According to B3LYP-D4/C-PCM, the second transition state in the aqueous cleavage of the Si-O bond of Si(NH2)3-OSiH3 (a cluster model of silicon oxynitride) by H2F3⁻ (3 further explicit waters, etchant at 1 mol/L, associative path; at this point: 2 H transfers) has an internuclear distance of the scissile Si–O bond to the leaving group of 1.684 Å and an unsigned wavenumber of the imaginary mode of 1014 cm⁻¹.
According to B3LYP-D4/C-PCM, the first transition state (TS1) for aqueous Si-O scission in the SiGe model cluster SiH(GeH₃)₂-OH by HF in the presence of H₃O⁺ (3 further explicit waters, etchant at 1 mol/L, its parts already together, associative path; at this point: Si-F forms and 3 H transfers) has an internuclear distance of the scissile Si–O bond to the leaving group of 1.811 Å, an unsigned wavenumber of the imaginary mode of 181 cm⁻¹, a silicon–fluorine separation along the forming bond of 2.361 Å and an entering group–reaction centre–leaving group angle of 173 °.
According to B3LYP-D4/C-PCM, the intermediate in the aqueous cleavage of the Si-O bond of Si(OH)3-OSO2OH (a cluster model of SiO2 in sulfuric acid) by OH⁻ with N(CH3)4⁺ (3 further explicit waters, etchant at 1 mol/L, its parts already together, associative path; at this point: adduct) has an internuclear distance of the scissile Si–O bond to the leaving group of 1.812 Å.
At the B3LYP-D4/C-PCM level, the second intermediate in the aqueous cleavage of the Si-O bond of Si(OH)2-O in the ring Si(OH)2O(SiH2O)4 (a cluster model of SiO2) by HF with HCl (3 further explicit waters, etchant at 1 mol/L, its parts already together, associative path; at this point: adduct) shows an internuclear distance of the scissile Si–O bond to the leaving group of 1.897 Å, a new Si–F bond length of 1.691 Å and an angle between the newly bound group and the leaving group at the reaction center of 178 °.